cubic Sc2O3, complex formed by substitutional aluminum on the scandium site and a vacant scandium site, in its lowest form at each charge; DD-r²SCAN (remark: the pair may not be bound; not checked against measurements); V_rel (q = -3, EF = VBM) 2.0 Å3; defect relaxation volume in charge state -3 at EF = E_CBM -1.9 Å3; min. slope of formation energy vs. (001) biaxial tensile strain across orientational variants of the defect, q = -3, EF = VBM -37 meV/%; largest (most positive) strain derivative of the formation energy among defect orientations, (001) biaxial tension, charge state -3, Fermi level at the valence band maximum -21 meV/%; dE_f/dε for uniaxial stress ∥ [110] (ε > 0 in tension, q = -3, EF = E_VBM, min. over orientations) -66 meV/%; upper limit over orientations of the formation energy vs. tensile strain slope, uniaxial stress along [110], charge -3, Fermi energy at the valence band edge 38 meV/%
amorphous In-Ga-Zn-O (In:Ga:Zn = 2:1:2), O atom (bonded to 1 In, 1 Ga and 2 Zn; 3.20 Å from the defect) at an O vacancy (charge 0; the missing O was bonded to 2 Ga and 1 Zn; nearest metals Ga at 1.3 Å, Zn at 1.9 Å, Ga at 2.7 Å, Zn at 2.8 Å and In at 3.4 Å); r²SCAN (remark: not checked against measurements; a learned potential made the glass; includes a lasting rearrangement of the glass; with the core hole its sign may differ); O 1s binding energy shift in the initial-state approximation, relative to the O mean in the pristine film 0.26 eV; ΔEB(O 1s, initial state) with respect to the same site in the defect-free cell -0.07 eV
monoclinic HfO2, complex formed by substitutional lanthanum on the hafnium site and copper at an interstitial site, net spin 1 μB at charge -1 and 0 μB at charge -2; r²SCAN (remark: one charge is never the lowest (negative U); the host also self-traps holes; such values missed their lab check); photoluminescence linewidth at 0 K for recombination of a valence-band hole with the defect in charge state -2 0.49 eV
amorphous ternary oxide containing indium and zinc in a mole ratio of 1 to 3, Zn atom (bonded to 4 O at 1.95 to 1.98 Å), defect-free, quenched sample 5; LAK on r²SCAN geometries (remark: such values missed their lab check; a learned potential made the glass); C_Q(⁶⁷Zn) -10.8 MHz
amorphous HfSiO4 network, reaction Si-O + HBr → Si-Br + H-O of one molecule with one Si-O bond, at one 1.62 Å bond picked as typical, with the attacked Si bonded to 4 O, and the leaving O to 2 Si at an angle of 138° to the bond; transition-state theory on r²SCAN+rVV10 (remark: not checked against measurements; a learned potential made the glass; may be several orders of magnitude too high; the search is unsure in glasses with a metal; rough, as the saddle's unstable mode wasn't resolved; no tunnelling or back reaction); log10 of the first-order rate constant in s⁻¹ at 25 °C for a molecule adjacent to the bond -19.8; reaction rate per bond at 25 °C in equilibrium with a gas reservoir at 1 bar (log10 of the value in s⁻¹) -31.5
amorphous In-Ga-Zn-O (In:Ga:Zn = 1:3:6), O atom (bonded to 1 Ga and 3 Zn at 1.87 to 2.03 Å), defect-free, quenched sample 8; LAK on r²SCAN geometries (remark: such values missed their lab check; a learned potential made the glass); ¹⁷O quadrupole coupling constant (C_Q) -1.96 MHz
HfZrO4 [Pc], complex formed by substitutional aluminum on the hafnium site and hydrogen at an interstitial site, polar orthorhombic phase, Hf and Zr in alternate (001) planes, charge +1, spin 1/2, about C1 symmetry, nucleus: O with 1 H at 0.98 Å, 1 Al at 1.94 Å, 1 Zr at 2.43 Å and 1 Hf at 2.59 Å, 2.48 Å from the atom with the most spin; PBEsol on HSE06 geometries (remark: a lower, rearranged state exists); ¹⁷O hyperfine coupling (Axx + Ayy + Azz)/3 -15.7 MHz; ¹⁷O anisotropic HFCC A_aniso (A∥ = A_iso + 2A_aniso) -15.5 MHz; ¹⁷O quadrupole coupling constant -4.08 MHz; spin-up minus spin-down electron count in the atom's Voronoi cell 0.088 electrons
ZrO2:(Sc,H) in the polar Pca2₁ phase, 3.12% cation-site Sc and 1.56% anion-site H, stress-free, one quasi-random Zr31ScO63H cell, uniform polarization reversal with oxygen crossing the cation planes, through Pbcm; DFT-LDA (remark: the same calculation in r2SCAN+rVV10 missed its lab check; real films switch at far lower fields); intrinsic switching field from the maximum slope of the energy path, forward 14.1 MV/cm; intrinsic coercive field from max. dE/dP along the path, backward switching 14.1 MV/cm
AlAs, substitutional chromium on the aluminum site, charge -1, 4 unpaired electrons, no free-carrier scattering, 1e20 defects/cm³; HSE06 (partly with r²SCAN force constants) + T-matrix and Boltzmann transport (remark: the same calculation in r2SCAN missed its lab check on dopants that give free carriers; the defect's scattering is probably a little low; leaves out scattering by the defect's spin or reorientation; from a small supercell, whose images affect the defect strongly; the force constants are rough); phonon thermal conductivity at 300 K with defect-induced force-constant changes but no mass difference 23.6 W/(m K)
an antiparallel bilayer of GaSe-type AlSe on GaSe with its upper layer shifted 7/12 of the cell's long diagonal from AbbA AccA stacking, sites lettered from the bottom, anions in capitals, strained to a common lattice, AbbA BaaB is at 1/3; r²SCAN+rVV10 (remark: not checked against measurements); ΔE relative to AbbA BaaB stacking 9.33 meV per unit cell; interlayer distance between facing atomic planes 3.402 angstrom; electrostatic potential jump from the vacuum below to the vacuum above 38.9 mV
amorphous In-Ga-Zn oxide (In:Ga:Zn = 3:2:1), O atom (neighbours In at 2.02 Å (which has 4 O), In at 2.07 Å (5 O), In at 2.19 Å (5 O); 2.58 Å from the defect) at an O vacancy (charge +2; the missing O was bonded to 4 In; nearest metals In at 2.3 Å, In at 2.5 Å, In at 2.6 Å, In at 2.9 Å and In at 3.2 Å); LAK ΔSCF on r²SCAN geometries (remark: not checked against measurements; a learned potential made the glass; without the cell's charged background, about 0.2 eV higher per unit of positive charge); O 1s BE shift vs. mean O BE of the defect-free film 0.40 eV
amorphous ternary oxide containing indium and gallium in a mole ratio of 1 to 2, O atom (bonded to 4 In; 2.41 Å from the defect) at interstitial H (charge -1; as H on metal; nearest metals Ga at 1.8 Å, In at 2.0 Å, In at 2.7 Å, Ga at 3.2 Å and In at 3.4 Å); HSE06 on r²SCAN geometries (remark: such values missed their lab check; a learned potential made the glass; usually not the lowest form at this charge; the sign means little, as η is near 1); ¹⁷O quadrupole coupling constant (C_Q) -2.28 MHz